Compound; Symmetry; Case; Functional; Remark; Result
wolframite-type GaTaO4; P2/c; Mg on Ga's site; HSE06; -; "transition level (1+/1−) above Ev 0.88 eV; transition level (1+/1−) below Ec 4.30 eV"
LaNiRuB2(103) surface; I-4m2, #119; terminated by Ni over LaB2; r²SCAN; -; work function 3.52 eV
AsTeAt; P3m1, #156; -; r2SCAN+rVV10; -; volume per atom 33.0 Å³/atom
Nb3Ru5B2(110) surface; P4/mbm, #127; terminated by a half-occupied layer of Ru over Nb2Ru2B2; r²SCAN; -; work function 4.14 eV
Cu3GaAl2Se6; C2; -; r²SCAN; -; formation energy from the elements -0.69 eV atom⁻¹
Mg0.733Ca0.267CN2; R-3m; random alloy; r²SCAN; -; "energy of mixing 17.3 meV atom⁻¹; regular-solution interaction parameter 0.353 eV per shared site; density 2.42 g cm⁻³; excess volume relative to Vegard's law -0.2 %"
SrHfxSn1−xO3 (x = 0.5); I4/mcm, #140; randomly mixed alloy; r²SCAN; The cell didn't keep the structure that is given, since the atoms of one kind of site moved 0.32 Å together, so its values are those of a distorted form; formation energy from the elements -3.07 eV atom⁻¹
AgMg2GaTe4(101) surface; I-42m, #121; terminated by a half-occupied layer of Ag over Te, from the bulk band edges; r2SCAN+rVV10; -; IP 5.50 eV
Mg2AsN3; Cmc21; (110) surface, ending in N over MgAsN; r²SCAN; -; "ESS − EV (filled surface states) 0.13 eV; offset of the empty surface band minimum below the bulk CBM 0.48 eV; tensile surface stress τ averaged over in-plane directions -1.1 N/m"
L12 VRh3(110) surface; -; terminated by a half-occupied layer of Rh over VRh; r²SCAN; -; surface energy σ 2.82 J m-2
AgIn3P2Se2; P-4m2, #115; Sn replacing In (Sn_In), site 1d at 0 0 0.5; HSE06; -; "donor level (1+/0) above Ev 0.93 eV; donor level (1+/0) below Ec 0.01 eV"
BaGdAuSe3(010) surface; Cmcm, #63; terminated by a half-occupied layer of Ba over 2 Se; r2SCAN+rVV10; -; atom-projected moment m of the Gd atoms closest to the surface 6.98 μ_B
delafossite LaCuO2; -; Cu-site vacancy (V_Cu), in the growth that favours it most; r2SCAN with HSE06 band edges; further charges may be stable; "formation energy E_f of the defect with charge 0 for a Fermi level at the top of the valence band 2.02 eV; formation energy E_f of the defect with charge -1 for a Fermi level at the top of the valence band 2.73 eV"
C; -; B migration by the interstitial mechanism, diamond-cubic, charge -1, unpaired electrons: 2; RPA+ on r2SCAN's orbitals; The program warned of lost_moment; migration energy for three-dimensional diffusion 4.05 eV
θ-alumina; C2/m, #12; F replacing O (F_O); HSE06; shallow levels aren't counted; "most positive stable charge state 1 e; lowest stable q -1 e"
SrCaPd2Zn(011) surface; Imm2, #44; terminated by Pd over Sr; r²SCAN; -; work function 2.78 eV